Simulation summary

crystal & symmetry & case & method & remark & result & experiment \\
\hline
Al4PSb2As & Cm & - & PET-MAD-S 1.6 (machine-learned potential) & - & bulk modulus 61 GPa & - \\
O2 S2 Se2 Sn3 & - & ultrathin sheet & GGA-PBEsol & - & mean distance to the nearest neighbour 2.334 Å; height between the outermost atoms 3.352 Å; lattice constant a 6.101 Å; lattice constant b 6.104 Å; mean distance from Se to its 3 nearest neighbours 2.677 Å; mean distance from O to its 3 nearest neighbours 2.129 Å & - \\
tin lead sulfide (Sn3PbS4) & Pm-3m & - & MACE-MPA-0 (machine-learned potential) & - & volume 26 Å³ per atom & - \\
In1 Sb1 Se2 Te1 & - & ultrathin sheet & GGA-PBEsol & doubtful & ionization energy 5.6 eV & - \\
C40 VSi2 & P6422 & (0001) surface, 6.3 Å film & GGA-PBEsol & - & density of states within about 0.2 eV of the Fermi level 0.794 states/eV per atom; spin polarisation near the Fermi level -6.21 %; largest spin moment on one atom 0.902 μB & - \\
rock-salt HfC & Fm-3m & Zr(Hf), 1 in every 16 substituted & GGA-PBEsol & doubtful: it includes the strain energy of another functional's geometry & substitution energy 0.2 eV & - \\
zinc indium telluride (ZnIn2Te4) & I-4 & Si(In) (site 1 of 2), doped at 1 in 10, biaxially strained by -1.6% in the (001) plane & GGA-PBE & - & lattice constant a 6.149 Å; lattice constant c 12.78 Å; mean distance from the doped site to its 4 nearest neighbours 2.603 Å; change in volume per atom -0.231 % & - \\
tungsten molybdenum nitride (WMoN) & I41md & - & r2SCAN meta-GGA & - & density of states within about 0.2 eV of the Fermi level 0.601 states/eV per atom & - \\
cubic CdSe & F-43m & (110) surface plane, film thickness 6.6 Å & HSE06@PBE & - & electron affinity 4.0 eV & CdSe (wurtzite, P63mc): electron affinity 4.95 eV (300 K) \\
Al2 N1 P1 & P3m1 & - & SCAN & - & theoretical band gap 0.0 eV & - \\
zirconium tantalum carbide (ZrTaC2) & R-3m & (11-20) surface plane, film thickness 8.0 Å & GGA-PBEsol & - & mean distance to the nearest neighbour 2.165 Å; distance between the film's outermost nuclei 6.338 Å; shortest distance between two atoms 2.065 Å & - \\
Ag2In3 & P-3m1 & - & AM05 & doubtful: it includes the strain energy of another functional's geometry & formation energy 0.0 eV per atom & - \\
iron aluminum boride (FeAl2B6) & C2/m & neutral v(B) (site 2 of 3), 27-atom cell, chemical potentials of the pure elements & MACE-MPA-0 (machine-learned potential) & - & formation energy 1.2 eV & - \\
As1 Sb1 Si1 Zn1 & R3m & (11-20) surface plane, film thickness 4.1 Å & GGA-PBEsol & - & ionization energy 5.2 eV & - \\
YCu2 & Imma & - & DFT-LDA & doubtful: it includes the strain energy of another functional's geometry & formation energy -0.3 eV per atom & - \\
luzonite-type InGa3P4 & P-43m & - & GFN1-xTB (tight binding) & - & volume 23 Å³ per atom & - \\
magnesium cadmium oxide (MgCdO2) & P-4m2 & - & PW91 & doubtful: it includes the strain energy of another functional's geometry & energy of mixing from CdO and MgO in the F-43m structure 4.279 meV/atom & - \\
scandium platinum silicide (Sc2Pt3Si2) & Pbam & (010) surface plane, film thickness 13.0 Å & r2SCAN meta-GGA & - & work function 3.6 eV & - \\
fcc Ir & - & neutral H(i), 36-atom simulation cell & GGA-PBEsol & - & density of states within about 0.4 eV of the Fermi level 0.926 states/eV per atom & - \\
NiAs-type CrSb & P63/mmc & (11-20) surface plane, film thickness 5.9 Å & GGA-PBEsol & - & mean distance to the nearest neighbour 2.659 Å; distance between the film's outermost nuclei 3.918 Å; shortest distance between two atoms 2.656 Å & - \\
body-centered cubic Nb & - & W(Nb), 1 in every 32 substituted & GGA-PBEsol & doubtful & density of states within about 0.4 eV of the Fermi level 1.312 states/eV per atom & - \\
beta-GaAlO3 & C2/m & (100) surface plane, film thickness 5.9 Å & PBE+D3(BJ) & doubtful: it includes the strain energy of another functional's geometry & surface energy 0.9 J/m² & - \\
C54 TiSi2 & - & (001) surface plane, film thickness 8.5 Å & GGA-PBEsol & - & mean distance to the nearest neighbour 2.504 Å; distance between the film's outermost nuclei 6.396 Å; shortest distance between two atoms 2.481 Å & - \\
intermetallic Fe2CoNi & P4/mmm & - & GGA-PBEsol & - & lattice constant a 3.546 Å; lattice constant c 3.419 Å & - \\
zirconium titanium oxide (ZrTi3O8) & I-42m & - & PET-MAD-S 1.6 (machine-learned potential) & doubtful: the cell and its end members may not have kept one structure & energy of mixing from ZrO2 and TiO2 in the P42/nmc structure -4.375 meV/atom & - \\
indium aluminum oxide (InAl3O6) & R3 & neutral v(Al) (site 2 of 3), 40-atom cell, chemical potentials of the pure elements & RPBE & doubtful: it includes the strain energy of another functional's geometry & formation energy 11.2 eV & - \\
Ga2 Se1 Te1 & P-3m1 & ultrathin sheet, thickness of 3 layers & PET-OMAD-S+D3(BJ) (machine-learned potential) & - & cleavage energy 0.5 J/m² & - \\
Al3 Ga3 N5 P1 & P3m1 & neutral v(N) (site 5 of 5), 36-atom simulation cell & SCAN & - & density of states within about 0.4 eV of the Fermi level 0.136 states/eV per atom & - \\
delta-MoN & P63mc & B substituting for N (site 2 of 2), 12.5% B & revTPSS & - & density of states within about 0.4 eV of the Fermi level 0.467 states/eV per atom & - \\
argutite (GeO2) & - & (100) surface plane, film thickness 9.0 Å & DFT-LDA & - & ionization energy 8.6 eV & - \\
chalcopyrite CaGeN2 & - & Ga(Ge), 1 in every 8 substituted & GGA-PBE & - & theoretical widest gap near the Fermi level 2.870 eV; theoretical gap between filled and empty levels 0.000 eV & - \\
tetragonal FeTe & P4/nmm & neutral Fe interstitial, 32-atom cell, Te-rich & PET-OMat-S (machine-learned potential) & doubtful: it includes the strain energy of another functional's geometry & formation energy 0.7 eV & - \\